First-principles data

Formula & Symmetry & Case & Theory & Surface formation energy [J m-2] \\
\hline
ordered CdS0.5Se0.5 & P4/mmm & (1 1 0) slab, 10.9 Å film & DFT (LDA) & 0.4 \\